DFT results

Within ωB97M-V/SMD//B3LYP-D4 with no outer waters, the aqueous species Ag(C2H8N2)(H2O)2⁺ (roughly tetrahedral, singlet, ligand bound by 2 amine N; ligand, in any protonation state: ethylenediamine) is found to have an E_HOMO of -8.840 eV, an orbital energy of the possibly diffuse LUMO of 0.465 eV, a continuum solvation energy of -244.3 kJ/mol and a μ (center-of-mass origin) of 2.27 D.
Within ωB97M-V/SMD//B3LYP-D4 with no outer waters, aqueous [CaCl(OH)(H2O)5] (distorted pentagonal bipyramidal, singlet) is found to have an E_HOMO of -9.657 eV, an orbital energy of the possibly diffuse LUMO of 0.428 eV, a continuum solvation energy of -219.9 kJ/mol and a magnitude of the dipole moment of 20.00 D.
aqueous [Ti(C6H4O2)(OH)2(H2O)2] (distorted octahedral, singlet, ligand bound by 2 phenolic O; ligand, in any protonation state: catecholate) was studied in ωB97M-V/SMD//B3LYP-D4 with no outer waters, where its E_HOMO equals -7.813 eV, its orbital energy of the possibly diffuse LUMO equals 0.484 eV, its continuum solvation energy equals -155.6 kJ/mol and its magnitude of the dipole moment equals 11.35 D.
Within ωB97M-V/SMD//B3LYP-D4 with no outer waters, the aqueous species W(OH)2(H2O)4²⁺ (triplet state, octahedral geometry) is found to have an E_HOMO of -8.588 eV, an orbital energy of the possibly diffuse LUMO of 0.162 eV, a continuum solvation energy of -1034.5 kJ/mol and a μ (center-of-mass origin) of 14.24 D.